With PBE0-D3(BJ)/SMD//B3LYP-D4 with no outer waters and a literature proton hydration energy, we obtain for the protolytic equilibrium [WO2(C2H3O2)(OH)(H2O)2] ⇌ [WO2(C2H3O2)(OH)2(H2O)]⁻ + H⁺ in aqueous medium (ligand, in any protonation state: acetate) (remark: the same calculation in ωB97M-V/SMD missed its lab check; the method's mean absolute error on like measurements is 4.1 log units) a −log Ka at 25 °C of 1.7. With ωB97M-V/C-PCM//B3LYP-D4 with no outer waters and a literature proton hydration energy, we obtain for the aqueous equilibrium [Hf(C3H2O4)(H2O)6]²⁺ ⇌ [Hf(C3H2O4)(OH)(H2O)5]⁺ + H⁺ (ligand, in any protonation state: malonate) (remark: the same calculation in ωB97M-V/SMD missed its lab check) a −log Ka at 25 °C of -8.8. With ωB97M-V/SMD//B3LYP-D4 with no outer waters and a literature proton hydration energy, we obtain for the acid dissociation [Zn(CH2N5)2(H2O)4] ⇌ [Zn(CH2N5)2(OH)(H2O)]⁻ + H⁺ + 2 H2O in water (ligand, in any protonation state: 5-aminotetrazolate) (remark: this method missed its lab check; the method's mean absolute error on like measurements is 4.1 log units) a −log Ka at 25 °C of 4.8 and a standard reaction free energy ΔG° at 25 °C of 27.6 kJ/mol. Calculations on the aqueous equilibrium [Cu(C10H13N2O8)]⁻ ⇌ [Cu(C10H12N2O8)]²⁻ + H⁺ (ligand, in any protonation state: ethylenediaminetetraacetate) with r2SCAN-D4/SMD//B3LYP-D4 with 12 explicit outer waters (remark: the same calculation in ωB97M-V/SMD missed its lab check; the method's mean absolute error on like measurements is 2.6 log units) yield a −log Ka at 25 °C of 4.2. With r2SCAN-D4/SMD//B3LYP-D4 with 12 explicit outer waters, we obtain for the reaction [Sn(C6H5O2)(H2O)2]⁺(aq) ⇌ [Sn(C6H4O2)(H2O)2](aq) + H⁺(aq) (ligand, in any protonation state: catecholate) (remark: the same calculation in ωB97M-V/SMD missed its lab check; the method's mean absolute error on like measurements is 2.6 log units) a −log Ka at 25 °C of 1.0. With PBE0-D3(BJ)/SMD//B3LYP-D4 with no outer waters and a literature proton hydration energy, we obtain for the ionization equilibrium [Cd(C2H5O7P2)(H2O)4]⁻ ⇌ H⁺ + [Cd(C2H4O7P2)(H2O)4]²⁻ in water (ligand, in any protonation state: 1-hydroxyethane-1,1-diphosphonate) (remark: the same calculation in ωB97M-V/SMD missed its lab check; the method's mean absolute error on like measurements is 4.1 log units) a −log Ka at 25 °C of 12.7. With ωB97M-V/C-PCM//B3LYP-D4 with no outer waters and a literature proton hydration energy, we obtain for the reaction [Pb(C3H3O4)(H2O)3]⁺(aq) ⇌ [Pb(C3H2O4)(H2O)3](aq) + H⁺(aq) (ligand, in any protonation state: malonate) (remark: the same calculation in ωB97M-V/SMD missed its lab check) a −log Ka at 25 °C of 4.6. With LC-ωPBE-D3(BJ)/SMD//B3LYP-D4 with no outer waters and a literature proton hydration energy, we obtain for the aqueous equilibrium [WOF(OH)2(H2O)2] ⇌ [WOF(OH)3]⁻ + H2O + H⁺ (remark: the same calculation in ωB97M-V/SMD missed its lab check; the method's mean absolute error on like measurements is 4.1 log units) a −log Ka at 25 °C of 1.7. With LC-ωPBE-D3(BJ)/SMD//B3LYP-D4 with no outer waters and a literature proton hydration energy, we obtain for the aqueous equilibrium [Hf(HPO4)(H2PO4)(OH)(H2O)3] ⇌ [Hf(HPO4)2(OH)(H2O)2]⁻ + H2O + H⁺ (ligand, in any protonation state: phosphate) (remark: the same calculation in ωB97M-V/SMD missed its lab check; the method's mean absolute error on like measurements is 4.1 log units) a −log Ka at 25 °C of 1.7. With r2SCAN-D4/SMD//B3LYP-D4 with 12 explicit outer waters, we obtain for the reaction [Cr(C2H6O7P2)(H2O)4]⁺(aq) ⇌ [Cr(C2H5O7P2)(H2O)4](aq) + H⁺(aq) (ligand, in any protonation state: 1-hydroxyethane-1,1-diphosphonate) (remark: the same calculation in ωB97M-V/SMD missed its lab check; the method's mean absolute error on like measurements is 2.6 log units) a −log Ka at 25 °C of 2.8. With PBE0-D3(BJ)/SMD//B3LYP-D4 with no outer waters and a literature proton hydration energy, we obtain for the dissociation of aqueous [B(C3H3O4)(OH)2(H2O)] into [B(C3H2O4)(OH)2]⁻, H⁺ and H2O (ligand, in any protonation state: malonate) (remark: the same calculation in ωB97M-V/SMD missed its lab check; the method's mean absolute error on like measurements is 4.1 log units) a −log Ka at 25 °C of -5.1. Calculations on the reaction [Au(C3H4N2)(H2O)]⁺(aq) ⇌ [Au(C3H4N2)(OH)](aq) + H⁺(aq) (ligand, in any protonation state: imidazole) with DLPNO-CCSD(T)/CBS//B3LYP-D4 plus ωB97M-V/SMD solvation with no outer waters and a literature proton hydration energy (remark: the same calculation in ωB97M-V/SMD missed its lab check; the method's mean absolute error on like measurements is 4.4 log units) yield a −log Ka at 25 °C of 3.5. With ωB97M-V/C-PCM//B3LYP-D4 with no outer waters and a literature proton hydration energy, we obtain for the aqueous protolytic equilibrium [Co(H3SiO4)(H2O)5]²⁺ ⇄ [Co(H3SiO4)(OH)(H2O)4]⁺ + H⁺ (ligand, in any protonation state: silicate) (remark: the same calculation in ωB97M-V/SMD missed its lab check) a −log Ka at 25 °C of -6.3. With ωB97M-V/SMD//B3LYP-D4 with 12 explicit outer waters plus a DLPNO-CCSD(T) correction found without them, we obtain for the aqueous equilibrium [TaO(C6H4O2)(OH)2(H2O)]⁻ ⇌ [TaO(C6H4O2)(OH)3]²⁻ + H⁺ (ligand, in any protonation state: catecholate) (remark: the same calculation in ωB97M-V/SMD missed its lab check; the method's mean absolute error on like measurements is 1.9 log units) a −log Ka at 25 °C of 8.2. With PBE0-D3(BJ)/SMD//B3LYP-D4 with no outer waters and a literature proton hydration energy, we obtain for the loss of H⁺ and 2 H2O from [La(C6H4O2)(H2O)7]⁺ in water to give [La(C6H4O2)(OH)(H2O)4] (ligand, in any protonation state: catecholate) (remark: the same calculation in ωB97M-V/SMD missed its lab check; the method's mean absolute error on like measurements is 4.1 log units) a −log Ka at 25 °C of 13.4. Calculations on the acid dissociation [Ba(C3H2O4)(H2O)8] ⇌ [Ba(C3H2O4)(OH)(H2O)5]⁻ + H⁺ + 2 H2O in water (ligand, in any protonation state: malonate) with LC-ωPBE-D3(BJ)/SMD//B3LYP-D4 with no outer waters and a literature proton hydration energy (remark: the same calculation in ωB97M-V/SMD missed its lab check; the method's mean absolute error on like measurements is 4.1 log units) yield a −log Ka at 25 °C of 17.7. With PBE0-D3(BJ)/SMD//B3LYP-D4 with no outer waters and a literature proton hydration energy, we obtain for the loss of H⁺ from [Pb(C6H5N3)(H2O)4]²⁺ with uptake of H2O, giving [Pb(C6H4N3)(H2O)5]⁺ in aqueous solution (ligand, in any protonation state: benzotriazole) (remark: the same calculation in ωB97M-V/SMD missed its lab check; the method's mean absolute error on like measurements is 4.1 log units) a −log Ka at 25 °C of 7.1. With ωB97M-V/C-PCM//B3LYP-D4 with no outer waters and a literature proton hydration energy, we obtain for the aqueous equilibrium [Ru(C3H2O4)2(H2O)2]⁻ ⇌ [Ru(C3H2O4)2(OH)(H2O)]²⁻ + H⁺ (ligand, in any protonation state: malonate) (remark: the same calculation in ωB97M-V/SMD missed its lab check) a −log Ka at 25 °C of 5.4. With ωB97M-V/SMD//B3LYP-D4 with 12 explicit outer waters, we obtain for the ionization equilibrium [Sn(C2H6O7P2)(OH)(H2O)]⁻ ⇌ H⁺ + [Sn(C2H4O7P2)(H2O)2]²⁻ in water (ligand, in any protonation state: 1-hydroxyethane-1,1-diphosphonate) (remark: this method missed its lab check; the method's mean absolute error on like measurements is 1.6 log units) a −log Ka at 25 °C of -1.2 and a standard reaction free energy ΔG° at 25 °C of -6.6 kJ/mol. Calculations on the reaction [Cd(C2H7O7P2)(H2O)4]⁺(aq) ⇌ [Cd(C2H6O7P2)(H2O)4](aq) + H⁺(aq) (ligand, in any protonation state: 1-hydroxyethane-1,1-diphosphonate) with LC-ωPBE-D3(BJ)/SMD//B3LYP-D4 with no outer waters and a literature proton hydration energy (remark: the same calculation in ωB97M-V/SMD missed its lab check; the method's mean absolute error on like measurements is 4.1 log units) yield a −log Ka at 25 °C of -1.9. Calculations on the aqueous protolytic equilibrium [Co(C4H5O6)(H2O)4]²⁺ ⇄ [Co(C4H4O6)(H2O)4]⁺ + H⁺ (ligand, in any protonation state: L-tartrate) with PBE0-D3(BJ)/SMD//B3LYP-D4 with no outer waters and a literature proton hydration energy (remark: the same calculation in ωB97M-V/SMD missed its lab check; the method's mean absolute error on like measurements is 4.1 log units) yield a −log Ka at 25 °C of -6.8. With ωB97M-V/SMD//B3LYP-D4 with 12 explicit outer waters, we obtain for the aqueous equilibrium [Pt(C2H3N3)(H2O)3]²⁺ ⇌ [Pt(C2H3N3)(OH)(H2O)2]⁺ + H⁺ (ligand, in any protonation state: 1,2,4-triazole) (remark: this method missed its lab check; the method's mean absolute error on like measurements is 1.6 log units) a −log Ka at 25 °C of 2.6 and a standard reaction free energy ΔG° at 25 °C of 14.9 kJ/mol. Calculations on the acid dissociation [Ba(C6H6O7)(H2O)8] ⇌ [Ba(C6H5O7)(H2O)5]⁻ + H⁺ + 3 H2O in water (ligand, in any protonation state: citrate) with r2SCAN-D4/SMD//B3LYP-D4 with no outer waters and a literature proton hydration energy (remark: the same calculation in ωB97M-V/SMD missed its lab check; the method's mean absolute error on like measurements is 4.0 log units) yield a −log Ka at 25 °C of 3.3. With r2SCAN-D4/SMD//B3LYP-D4 with 12 explicit outer waters, we obtain for the dissociation equilibrium [Fe(C2H7NO)(H2O)4]²⁺ ⇄ H⁺ + [Fe(C2H7NO)(OH)(H2O)2]⁺ + H2O in aqueous medium (ligand, in any protonation state: ethanolamine) (remark: the same calculation in ωB97M-V/SMD missed its lab check; the method's mean absolute error on like measurements is 2.6 log units) a −log Ka at 25 °C of 7.8.